1. amorphous Al2O3 with 7.2 OH per nm², surface Al atom (bonded to 4 O, and to Cl of the adsorbate; 1.5 Å below the adsorbate-free surface's top heavy atom) beside reacted SiHCl3 (split into Cl2H2OSi (with OH from the slab, with no bond to the surface) and Cl (on Al)), coverage 0.90 per nm²: PBEsol ΔSCF on r2SCAN+rVV10 geometries (remark: its lab check passed, but had no case like this; one small patch, and a learned potential made the glass; the surface is metastable, as it has a lower form; its calibration, in a metal, may not carry over; other products may be lower) BE(Al 2p3/2) relative to E$_{vac}$ of the surface prior to adsorption (single-line experimental calibration) 79.04 eV